[r2SCAN+rVV10] barium strontium antimonide (BaSrSb₂) (space group #189): mean Bader charge (Ba) = 1.30 e, mean Bader charge (Sr) = 1.41 e, mean Bader charge (Sb) = -1.35 e
[r2SCAN+U] GaSnMoO6 (space group P42nm): elastic constant (C11) = 295 GPa, elastic constant (C12) = 188 GPa, elastic constant (C13) = 165 GPa, elastic constant (C33) = 439 GPa, elastic constant (C44) = 116 GPa, elastic constant (C66) = 202 GPa
[r²SCAN] intermetallic La₅Ga₅Al₂ (space group #12): mean Bader charge (La) = 1.25 e, mean Bader charge (Ga) = -1.42 e, mean Bader charge (Al) = 0.42 e
[r2SCAN+U] sodium thallium uranium bromide (NaTlUBr₆) (space group #163): electrons per atom (filled shells, Br 4p) = 5.3, band centre from the valence band top (filled shells, Br 4p) = -1.91 eV